Calculated properties

| Compound | Space group | Functional | Effective mass of electrons [m_e] |
|---|---|---|---|
| cubic KCdF3 | Pm-3m | RPBE | 0.44 |